In5Al3Sb8 in Cm, neutral Sb vacancy (site 6 of 8), 48-atom cell, from the pure elements by r2SCAN (remark: doubtful) => defect formation energy 2.47 eV
La5O12Sn2 in C2/m, neutral vacancy on the oxygen sublattice (V_O) (site 1 of 4), 38-atom cell, from the pure elements by r2SCAN (remark: doubtful: it includes the strain energy of another functional's geometry) => defect formation energy 0.45 eV
CdCsLaTe3 in Cmcm, neutral vacancy on the lanthanum sublattice (V_La), 36-atom cell, from the pure elements by N12 => defect formation energy 6.15 eV
InLa2NSr in P4/mmm, neutral vacancy on the nitrogen sublattice (V_N), 30-atom cell, from the pure elements by r²SCAN+D3(BJ)-ATM => defect formation energy 3.59 eV
Co2MoRu7 in Cm, neutral vacancy on the ruthenium sublattice (V_Ru) (site 7 of 7), 30-atom cell, from the pure elements by optPBE-vdW (remark: doubtful: it includes the strain energy of another functional's geometry) => defect formation energy 1.88 eV
AlIn3N7Sc3 in R3m, neutral scandium-on-indium antisite (Sc_In) (site 2 of 3), 42-atom cell, from the pure elements by r²SCAN+SOC => defect formation energy -4.64 eV
AlCu2Ti3 in P4/mmm, neutral vacancy on the aluminum sublattice (V_Al), 24-atom cell, from the pure elements by PBEsol => defect formation energy 3.35 eV
Hf6MnZn5 in Immm, neutral hafnium-on-zinc antisite (Hf_Zn) (next to 8 Hf), 24-atom cell, from the pure elements by PBEsol => defect formation energy 1.90 eV